Relaxed structures from a DFT study of interstitial H in amorphous In-La oxide (In:La = 5:1)

They can include metastable forms and reference structures, such as a clean host or a free molecule. Learned potentials proposed many of the starting structures, and made any amorphous part.

A periodic cell (HIn50La10O90, charge -1), relaxed in r2SCAN:
151
Lattice="12.7897 0 0 0 12.7897 0 0 0 12.7897" pbc="T T T"
O 2.525 2.35 0.265
O 9.903 5.425 0.317
O 3.362 5.456 0.53
O 1.812 12.191 0.502
La 3.51 7.747 0.648
In 3.897 11.938 0.589
In 6.119 1.514 0.672
La 7.535 6.725 0.865
O 10.833 8.566 0.92
O 7.527 9.187 0.856
O 4.698 10.098 0.993
In 9.4 10.087 1.257
In 9.157 3.603 1.414
O 0.413 6.876 1.365
O 5.135 3.375 1.531
O 9.17 12.286 1.492
O 11.927 11.196 1.609
In 11.062 6.57 1.675
O 4.595 0.631 1.777
In 12.788 9.112 1.751
In 11.011 0.331 2.044
O 7.599 1.925 2.035
O 0.155 1.163 2.087
In 3.281 2.477 2.249
O 5.586 7.303 2.226
O 1.549 3.857 2.397
O 7.762 4.732 2.429
O 1.813 9.95 2.541
In 1.161 11.976 2.512
O 10.47 2.483 2.552
O 9.275 6.924 2.748
In 12.482 3.052 2.918
O 11.866 5.098 3.012
O 2.804 7.262 2.996
In 8.115 0.15 3.224
In 1.254 5.833 3.157
La 6.452 9.509 3.158
O 8.829 10.184 3.24
In 6.482 3.271 3.339
O 6.426 11.891 3.345
O 2.625 0.565 3.49
O 11.9 8.688 3.625
In 4.63 6.209 3.704
In 4.695 0.089 3.946
O 4.676 2.321 3.989
In 9.748 8.508 4.029
O 10.078 0.315 4.06
In 2.892 9.081 4.12
O 4.449 10.427 4.337
In 8.111 5.919 4.357
O 0.259 12.151 4.383
O 7.677 1.807 4.598
O 3.169 4.918 4.583
O 6.134 5.018 4.618
O 7.51 7.952 4.627
In 9.797 2.357 4.761
O 11.966 2.969 5.008
O 9.37 4.379 5.01
In 11.37 5.174 5.127
O 0.498 6.229 5.12
O 4.393 7.569 5.33
In 1.635 0.553 5.396
O 10.598 7.093 5.433
In 12.457 8.334 5.623
In 4.164 3.422 5.747
O 1.725 8.755 5.789
O 10.264 9.613 5.818
H 9.418 10.13 5.775
La 11.309 11.922 5.782
O 5.332 0.058 5.989
O 2.808 11.774 6.245
O 2.788 1.957 6.443
La 2.472 6.47 6.38
In 4.757 10.802 6.407
In 7.053 1.25 6.522
O 8.271 6.385 6.67
O 9.288 2.019 6.848
O 5.944 2.951 6.796
O 0.1 0.902 6.9
La 6.154 7.202 6.875
O 12.617 10.317 6.962
In 8.097 10.924 7.146
In 12.466 2.906 7.229
O 11.227 4.596 7.194
O 6.383 9.66 7.24
In 9.829 7.661 7.355
O 4.019 4.8 7.46
In 1.818 10.27 7.485
O 12.01 7.825 7.692
In 3.552 0.476 7.767
La 8.861 4.386 7.845
O 3.678 9.41 7.79
O 0.94 4.39 7.96
O 7.669 0.001 8.148
O 10.918 12.053 8.138
In 9.636 0.832 8.516
O 9.327 9.454 8.469
In 12.302 5.917 8.587
O 4.95 11.85 8.553
In 5.522 3.729 8.713
O 2.018 6.635 8.693
O 1.927 12.145 8.699
O 6.899 5.406 8.761
In 11.579 9.975 8.77
O 10.105 6.268 8.915
In 0.024 0.282 9.043
O 11.536 1.996 9.12
In 2.699 4.711 9.142
O 4.22 1.916 9.198
O 5.202 7.693 9.164
In 5.36 9.854 9.163
O 7.227 2.584 9.258
O 1.328 9.284 9.522
In 3.114 8.039 9.763
La 6.181 0.417 10.089
O 12.431 11.37 10.25
O 9.624 4.033 10.345
O 4.612 4.917 10.33
O 9.239 0.998 10.484
In 6.297 6.448 10.473
O 11.132 8.883 10.527
O 7.022 10.164 10.486
In 8.994 9.238 10.585
O 1.227 0.845 10.814
O 2.145 3.686 10.771
O 12.267 6.1 10.785
O 4.065 9.691 10.91
La 2.067 11.2 10.889
In 3.131 1.832 11.041
In 10.086 6.006 11.005
In 7.761 3.312 11.104
In 0.245 8.107 11.061
In 10.824 2.424 11.167
O 8.379 7.317 11.189
O 4.046 12.704 11.437
O 2.135 7.25 11.525
O 5.656 2.471 11.657
O 9.618 10.784 11.988
O 6.892 4.983 12.058
O 5.589 7.504 12.186
In 6.001 9.603 12.219
In 11.734 11.054 12.181
In 8.974 0.083 12.294
O 6.891 12.704 12.313
O 12.308 3.126 12.449
In 4.833 4.341 12.422
O 11.307 0.428 12.526
O 9.014 2.411 12.546
La 1.21 4.855 12.494
O 0.548 9.649 12.47
In 0.626 1.318 12.777

A periodic cell (HIn50La10O90, charge -1), relaxed in HSE06:
151
Lattice="12.7897 0 0 0 12.7897 0 0 0 12.7897" pbc="T T T"
O 2.495 2.337 0.279
O 9.915 5.435 0.316
O 3.342 5.436 0.499
O 1.814 12.183 0.512
In 3.89 11.933 0.582
In 6.117 1.516 0.66
La 3.525 7.702 0.671
O 7.5 9.165 0.845
La 7.527 6.712 0.862
O 10.813 8.576 0.967
O 4.678 10.09 0.958
In 9.358 10.08 1.234
In 9.178 3.599 1.408
O 0.393 6.872 1.38
O 5.122 3.376 1.518
O 9.173 12.283 1.489
O 11.949 11.208 1.63
O 4.597 0.63 1.748
In 11.051 6.571 1.685
In 12.768 9.124 1.756
O 7.586 1.915 2.027
In 11.011 0.32 2.062
O 0.144 1.173 2.095
In 3.282 2.483 2.238
O 5.574 7.274 2.237
O 1.54 3.857 2.432
O 7.776 4.724 2.387
In 1.16 11.981 2.515
O 10.47 2.481 2.554
O 1.782 9.95 2.561
O 9.269 6.92 2.761
In 12.476 3.05 2.946
O 11.852 5.093 3.016
O 2.807 7.246 3.027
La 6.455 9.493 3.149
In 8.112 0.154 3.216
In 1.228 5.842 3.15
O 8.812 10.137 3.213
In 6.487 3.276 3.304
O 6.429 11.881 3.302
O 2.651 0.538 3.493
O 11.924 8.658 3.635
In 4.645 6.201 3.749
In 4.731 0.116 3.914
O 4.687 2.32 3.966
In 9.779 8.508 4.013
O 10.073 0.315 4.068
In 2.857 9.076 4.119
In 8.105 5.925 4.353
O 4.463 10.331 4.353
O 0.273 12.17 4.389
O 7.682 1.801 4.589
O 3.21 4.885 4.609
O 6.17 4.99 4.576
O 7.48 7.941 4.632
In 9.784 2.364 4.769
O 11.941 2.974 5.015
O 9.367 4.389 4.989
In 11.355 5.181 5.125
O 0.501 6.204 5.116
In 1.667 0.528 5.4
O 10.603 7.111 5.439
O 4.408 7.475 5.412
In 12.473 8.306 5.63
H 9.433 10.162 5.71
In 4.174 3.381 5.751
O 1.732 8.726 5.8
O 10.278 9.665 5.761
La 11.338 11.934 5.791
O 5.378 0.017 5.928
O 2.81 11.762 6.272
O 2.828 1.905 6.44
La 2.487 6.422 6.379
In 4.754 10.811 6.392
In 7.053 1.238 6.505
O 8.29 6.403 6.681
O 5.935 2.914 6.813
O 0.131 0.926 6.903
O 9.274 2.047 6.858
La 6.192 7.274 6.891
O 12.621 10.306 6.982
In 8.101 10.961 7.123
In 12.449 2.915 7.236
O 11.209 4.594 7.184
O 6.391 9.704 7.244
In 9.847 7.661 7.362
O 3.976 4.715 7.478
In 1.82 10.252 7.5
O 12.019 7.798 7.683
In 3.517 0.461 7.815
La 8.849 4.41 7.849
O 3.696 9.451 7.79
O 0.904 4.402 8.001
O 10.934 12.085 8.13
O 7.668 0.032 8.159
In 9.632 0.843 8.504
O 9.345 9.454 8.457
O 4.962 11.887 8.548
In 12.268 5.907 8.585
In 5.513 3.734 8.71
O 6.879 5.416 8.743
O 2.1 6.639 8.687
O 1.908 12.136 8.716
In 11.561 10.009 8.772
O 10.102 6.267 8.918
In 0.018 0.289 9.048
O 11.553 2.009 9.103
O 4.196 1.909 9.226
In 2.689 4.708 9.153
O 5.223 7.728 9.174
In 5.36 9.891 9.158
O 7.212 2.608 9.297
O 1.352 9.287 9.533
In 3.134 8.049 9.78
La 6.155 0.468 10.082
O 9.613 4.054 10.347
O 4.619 4.919 10.327
O 12.421 11.38 10.259
O 9.333 0.998 10.484
In 6.282 6.446 10.459
O 11.132 8.883 10.497
O 7.019 10.123 10.496
In 8.996 9.236 10.572
O 1.214 0.839 10.831
O 2.16 3.695 10.788
O 12.264 6.123 10.776
O 4.066 9.712 10.888
La 2.049 11.202 10.898
In 10.087 6.018 11.007
In 0.249 8.127 11.045
In 3.104 1.825 11.059
In 10.825 2.454 11.134
In 7.757 3.339 11.121
O 8.392 7.322 11.191
O 4.029 12.707 11.442
O 2.131 7.284 11.542
O 5.649 2.486 11.669
O 6.882 4.999 12.05
O 9.622 10.782 11.988
O 5.574 7.479 12.187
In 5.977 9.564 12.203
In 11.727 11.074 12.196
In 8.996 0.104 12.291
O 6.927 12.766 12.266
O 12.311 3.122 12.403
In 4.831 4.343 12.409
O 9.017 2.431 12.534
La 1.198 4.859 12.477
O 0.502 9.655 12.47
O 11.311 0.417 12.564
In 0.604 1.318 12.788

A periodic cell (HIn50La10O90, charge -1), relaxed in r2SCAN:
151
Lattice="12.7897 0 0 0 12.7897 0 0 0 12.7897" pbc="T T T"
O 2.557 2.344 0.287
O 9.902 5.421 0.315
O 3.311 5.468 0.534
O 1.853 12.212 0.514
In 3.93 11.954 0.588
In 6.095 1.569 0.66
La 3.437 7.746 0.666
La 7.528 6.724 0.877
O 7.485 9.192 0.899
O 10.893 8.566 0.95
O 4.665 10.081 1.008
In 9.145 3.612 1.394
O 5.121 3.418 1.538
O 0.413 6.981 1.481
In 9.388 10.036 1.531
O 11.968 11.252 1.58
O 9.142 12.278 1.584
In 11.044 6.575 1.679
O 4.636 0.62 1.804
In 12.729 9.197 1.848
In 11.02 0.373 1.992
O 7.581 1.995 2.006
O 0.173 1.198 2.063
O 5.52 7.298 2.197
In 3.281 2.487 2.276
O 1.551 3.871 2.39
O 7.769 4.779 2.411
O 10.485 2.529 2.512
In 1.168 12.014 2.513
O 1.792 9.96 2.569
O 9.305 6.986 2.794
In 12.487 3.065 2.921
O 11.881 5.115 3.001
O 2.81 7.277 3.043
La 6.262 9.472 3.062
In 8.116 0.312 3.25
In 1.27 5.834 3.158
In 6.487 3.333 3.349
O 6.501 11.86 3.4
O 2.624 0.579 3.516
In 4.625 6.209 3.725
In 4.69 0.078 3.938
O 11.808 9.292 3.911
O 10.163 0.398 4.003
O 4.699 2.323 3.981
In 9.572 8.738 4.07
In 2.838 9.101 4.166
In 8.147 5.972 4.339
O 4.422 10.432 4.333
O 0.233 12.183 4.363
O 7.414 8.029 4.506
O 7.706 1.948 4.581
O 3.185 4.891 4.594
O 6.165 5.071 4.626
In 9.852 2.374 4.8
O 11.998 3.013 5.011
O 9.392 4.403 5.002
H 7.411 11.625 5.013
In 11.358 5.231 5.104
O 0.49 6.278 5.107
O 10.61 7.182 5.336
O 4.391 7.579 5.348
In 1.575 0.512 5.439
La 11.141 11.521 5.445
O 8.143 12.009 5.534
In 12.448 8.337 5.667
In 4.175 3.363 5.761
O 1.724 8.74 5.854
O 5.28 0.061 5.976
O 9.694 9.567 6.055
O 2.789 11.742 6.246
O 2.751 1.937 6.443
La 2.486 6.444 6.38
In 4.783 10.807 6.418
In 7.128 1.116 6.464
O 8.257 6.411 6.582
O 5.957 2.831 6.801
O 9.28 2.033 6.875
La 6.168 7.274 6.854
O 0.07 0.894 6.969
O 12.588 10.346 6.982
In 12.45 2.913 7.208
O 11.213 4.607 7.17
O 6.514 9.737 7.193
In 9.796 7.697 7.296
In 8.392 10.777 7.329
O 4.009 4.735 7.457
In 1.816 10.265 7.513
In 3.607 0.478 7.732
O 11.976 7.833 7.717
La 8.839 4.379 7.795
O 3.737 9.425 7.778
O 10.369 11.751 7.774
O 0.898 4.397 8.027
O 7.706 12.679 8.149
In 9.675 0.774 8.493
O 4.991 11.851 8.539
In 12.235 5.917 8.587
In 5.532 3.693 8.688
O 6.903 5.392 8.733
O 2.108 6.647 8.678
O 9.272 9.328 8.672
In 11.473 10.042 8.739
O 2.013 12.139 8.722
O 10.053 6.274 8.894
In 0.211 0.403 9.067
O 11.507 1.916 9.124
In 5.429 9.877 9.146
O 4.243 1.902 9.183
In 2.707 4.707 9.152
O 5.272 7.729 9.152
O 7.232 2.561 9.286
O 1.374 9.31 9.526
In 3.159 8.054 9.766
La 6.25 0.389 10.057
O 12.295 11.516 10.113
O 9.64 3.989 10.329
O 4.631 4.937 10.313
O 9.233 0.868 10.481
In 6.305 6.432 10.458
O 7.029 10.185 10.539
O 11.179 9.059 10.615
O 1.32 0.862 10.835
O 2.204 3.686 10.805
O 12.239 6.148 10.776
In 8.997 9.227 10.758
O 4.088 9.694 10.898
La 2.085 11.202 10.912
In 10.068 5.959 10.992
In 3.252 1.841 11.079
In 7.762 3.318 11.099
In 0.253 8.149 11.054
In 10.793 2.329 11.175
O 8.385 7.285 11.252
O 4.076 12.659 11.428
O 2.12 7.255 11.514
O 5.532 2.48 11.652
O 6.89 4.964 12.061
In 11.689 11.006 12.117
O 5.563 7.469 12.179
In 5.962 9.565 12.217
O 9.578 10.73 12.176
In 8.941 0.02 12.343
O 6.865 12.746 12.334
O 12.323 3.104 12.379
In 4.804 4.382 12.421
O 0.57 9.712 12.449
O 11.289 0.42 12.509
O 8.993 2.385 12.529
La 1.19 4.841 12.468
In 0.665 1.326 12.774

A periodic cell (HIn50La10O90, charge -1), relaxed in HSE06:
151
Lattice="12.7897 0 0 0 12.7897 0 0 0 12.7897" pbc="T T T"
O 2.534 2.34 0.3
O 9.919 5.433 0.312
O 3.294 5.446 0.5
O 1.853 12.206 0.532
In 6.084 1.568 0.647
In 3.916 11.94 0.597
La 3.461 7.697 0.684
La 7.526 6.711 0.873
O 7.474 9.174 0.897
O 10.884 8.573 0.988
O 4.66 10.07 0.992
In 9.168 3.61 1.385
O 5.113 3.417 1.529
O 0.387 7.006 1.529
In 9.368 10.037 1.526
O 11.97 11.268 1.601
O 9.144 12.289 1.565
In 11.032 6.58 1.693
O 4.643 0.608 1.786
In 12.704 9.22 1.86
In 11.016 0.374 1.999
O 7.571 1.982 1.986
O 0.16 1.212 2.062
O 5.513 7.278 2.214
In 3.282 2.499 2.268
O 1.545 3.874 2.429
O 7.786 4.767 2.369
O 10.488 2.526 2.509
In 1.158 12.032 2.522
O 1.75 9.973 2.594
O 9.29 6.982 2.799
In 12.482 3.064 2.946
O 11.866 5.108 3
O 2.819 7.267 3.075
La 6.265 9.467 3.051
In 8.114 0.308 3.23
In 1.251 5.844 3.153
In 6.499 3.33 3.314
O 6.497 11.858 3.401
O 2.643 0.562 3.519
In 4.644 6.205 3.769
In 4.713 0.117 3.925
O 10.151 0.392 4.005
O 4.712 2.326 3.959
O 11.802 9.315 3.952
In 9.554 8.734 4.07
In 2.797 9.102 4.16
In 8.142 5.972 4.337
O 4.435 10.329 4.353
O 0.234 12.218 4.375
O 7.404 8.028 4.498
O 7.705 1.933 4.565
O 3.229 4.865 4.62
O 6.203 5.044 4.579
In 9.837 2.37 4.808
O 11.972 3.015 5.018
O 9.386 4.404 4.988
H 7.385 11.648 5.004
In 11.344 5.229 5.098
O 0.491 6.256 5.098
O 10.615 7.182 5.325
O 4.414 7.473 5.441
La 11.15 11.474 5.405
In 1.6 0.495 5.451
O 8.12 12.008 5.532
In 12.458 8.308 5.665
In 4.194 3.33 5.763
O 5.289 0.034 5.949
O 1.728 8.71 5.857
O 9.673 9.563 6.048
O 2.785 11.72 6.259
O 2.808 1.888 6.427
La 2.496 6.4 6.379
In 4.778 10.802 6.408
In 7.126 1.105 6.45
O 8.268 6.427 6.583
O 5.961 2.807 6.816
O 9.265 2.058 6.882
La 6.197 7.328 6.886
O 0.146 0.948 7.001
O 12.589 10.333 6.993
In 12.437 2.931 7.223
O 11.194 4.606 7.162
O 6.516 9.761 7.207
In 9.807 7.713 7.287
In 8.39 10.795 7.315
O 3.975 4.656 7.475
In 1.816 10.248 7.522
O 11.976 7.805 7.694
O 10.368 11.775 7.722
In 3.6 0.456 7.756
La 8.829 4.407 7.782
O 3.75 9.458 7.784
O 0.866 4.425 8.056
O 7.715 12.699 8.149
In 9.68 0.781 8.473
O 5.008 11.869 8.542
In 12.192 5.915 8.582
In 5.521 3.687 8.69
O 6.887 5.392 8.722
O 2.199 6.649 8.672
O 9.28 9.359 8.663
In 11.45 10.092 8.731
O 2.013 12.127 8.734
O 10.037 6.287 8.887
In 0.231 0.418 9.075
O 11.522 1.921 9.107
O 4.237 1.88 9.199
In 2.699 4.704 9.157
O 5.292 7.754 9.17
In 5.425 9.901 9.153
O 7.207 2.575 9.334
O 1.395 9.311 9.533
In 3.171 8.061 9.787
La 6.23 0.426 10.048
O 12.283 11.54 10.103
O 9.651 4.012 10.321
O 4.635 4.933 10.312
In 6.287 6.42 10.448
O 9.307 0.877 10.47
O 11.178 9.07 10.578
O 7.022 10.148 10.556
In 9 9.231 10.745
O 1.326 0.853 10.85
O 2.216 3.683 10.805
O 12.231 6.178 10.761
O 4.087 9.698 10.893
La 2.08 11.204 10.916
In 10.07 5.976 10.988
In 0.251 8.178 11.038
In 3.254 1.83 11.1
In 10.806 2.345 11.145
In 7.793 3.348 11.101
O 8.401 7.294 11.259
O 4.065 12.643 11.445
O 2.106 7.286 11.536
O 5.459 2.47 11.668
O 6.883 4.96 12.049
In 11.682 11.035 12.115
O 5.557 7.443 12.186
In 5.95 9.528 12.213
O 9.584 10.734 12.169
O 6.903 0.021 12.284
In 8.962 0.035 12.325
O 12.337 3.098 12.333
In 4.802 4.374 12.41
La 1.187 4.833 12.433
O 0.53 9.74 12.433
O 11.298 0.416 12.524
O 9.012 2.41 12.513
In 0.658 1.326 12.779

A periodic cell (In50La10O90), relaxed in r2SCAN:
150
Lattice="12.7897 0 0 0 12.7897 0 0 0 12.7897" pbc="T T T"
In 0.676 1.339 0.002
O 2.557 2.381 0.264
O 9.888 5.399 0.332
O 3.357 5.463 0.498
La 3.507 7.734 0.626
In 3.919 11.968 0.591
O 1.82 12.187 0.55
In 6.134 1.511 0.724
La 7.566 6.755 0.914
O 10.797 8.501 0.984
O 7.606 9.28 1.038
O 4.684 10.099 1.01
In 9.532 10.119 1.192
In 9.119 3.578 1.422
O 0.375 7 1.484
O 11.659 11.121 1.484
O 5.162 3.419 1.554
In 11.069 6.494 1.681
O 9.067 12.145 1.658
O 4.538 0.686 1.778
In 12.69 9.194 1.783
In 10.963 0.366 1.975
O 0.144 1.138 2.055
O 7.622 1.919 2.069
O 5.55 7.317 2.211
In 3.302 2.532 2.261
O 1.56 3.866 2.373
O 7.768 4.782 2.424
O 10.518 2.543 2.493
O 1.692 9.972 2.597
In 1.213 12.049 2.573
O 9.382 6.938 2.842
In 12.512 3.032 2.928
O 11.93 5.09 3.024
O 2.817 7.286 3.002
La 6.21 9.555 3.094
In 1.284 5.834 3.158
O 6.365 11.907 3.181
In 6.507 3.303 3.366
In 8.088 0.166 3.473
O 2.603 0.61 3.557
In 4.627 6.214 3.715
In 4.664 0.107 3.933
O 11.664 9.264 3.854
O 10.205 0.431 3.959
O 4.694 2.338 3.983
In 2.811 9.09 4.141
In 9.681 8.517 4.216
In 8.123 5.937 4.345
O 4.359 10.443 4.33
O 7.581 8.146 4.359
O 0.214 12.168 4.373
O 7.724 1.983 4.616
O 3.184 4.902 4.583
O 6.166 5.079 4.632
In 9.855 2.384 4.797
O 12.019 3.003 5.019
O 9.424 4.422 5.01
In 11.415 5.199 5.124
O 0.507 6.32 5.094
O 4.416 7.587 5.335
In 1.556 0.509 5.472
O 10.69 7.136 5.465
La 11.082 11.655 5.53
O 8.293 12.11 5.506
In 12.445 8.409 5.706
In 4.172 3.36 5.768
O 1.717 8.754 5.842
O 5.263 0.045 5.963
O 9.761 9.594 6.022
O 2.786 11.747 6.259
In 7.148 1.039 6.437
La 2.483 6.457 6.373
In 4.783 10.794 6.407
O 2.741 1.945 6.466
O 8.227 6.461 6.538
O 5.938 2.767 6.809
O 9.378 2.07 6.9
La 6.114 7.216 6.942
O 12.595 10.348 6.946
O 0.031 0.879 6.966
In 12.429 2.906 7.233
O 11.221 4.615 7.191
O 6.492 9.709 7.183
In 8.348 10.811 7.182
O 4.049 4.77 7.445
In 9.785 7.683 7.356
In 1.821 10.286 7.515
In 3.646 0.489 7.722
La 8.847 4.366 7.797
O 11.975 7.868 7.774
O 3.731 9.412 7.79
O 10.373 11.745 7.835
O 0.913 4.404 8.001
O 7.7 12.67 8.162
In 9.659 0.773 8.509
O 5.002 11.851 8.546
In 12.252 5.923 8.592
O 9.224 9.341 8.587
In 5.555 3.688 8.677
O 6.902 5.427 8.716
O 2.113 6.647 8.679
In 11.468 10.044 8.703
O 2.037 12.168 8.728
O 10.043 6.256 8.908
In 0.234 0.426 9.066
In 2.728 4.705 9.13
O 4.264 1.906 9.205
O 11.522 1.918 9.151
O 5.273 7.725 9.194
In 5.431 9.882 9.154
O 7.263 2.594 9.273
O 1.377 9.323 9.52
In 3.155 8.069 9.76
La 6.266 0.399 10.058
O 12.338 11.515 10.06
O 4.659 4.913 10.327
O 9.638 3.991 10.358
O 9.202 0.904 10.494
In 6.327 6.434 10.489
O 7.032 10.184 10.544
O 11.165 9.073 10.582
In 8.983 9.222 10.644
O 2.185 3.673 10.76
O 12.237 6.157 10.782
O 1.311 0.844 10.865
O 4.097 9.697 10.916
La 2.109 11.2 10.899
In 10.069 5.955 11.01
In 0.248 8.158 11.021
In 3.237 1.839 11.067
In 7.757 3.31 11.118
In 10.793 2.342 11.182
O 8.411 7.309 11.268
O 4.065 12.669 11.434
O 2.12 7.278 11.516
O 5.645 2.455 11.693
O 9.569 10.814 11.976
In 11.698 11.072 12.003
O 6.918 4.994 12.077
O 5.669 7.547 12.22
In 6.025 9.644 12.26
In 8.907 0.07 12.373
O 12.332 3.104 12.388
In 4.858 4.343 12.432
La 1.223 4.831 12.443
O 0.512 9.717 12.438
O 6.844 12.674 12.359
O 11.238 0.431 12.52
O 8.98 2.364 12.555
